DFT results

Calculations on a surface Al atom (bonded to 5 O; 1.4 Å below the adsorbate-free surface's top heavy atom) beside intact adsorbed PF5 on hydroxylated α-Al$_{2}$O$_{3}$(0001) (15.3 bridging OH/nm²) (coverage 0.73 per nm²) with r²SCAN ΔSCF on r²SCAN+rVV10 geometries (remark: its lab check passed, but had no case like this; its calibration, in a metal, may not carry over; at best metastable, as a reacted form is lower; a bond of the surface opens) yield an Al 2p3/2 binding energy (referenced to the vacuum level of the adsorbate-free surface, calibrated to one measured line) of 78.07 eV.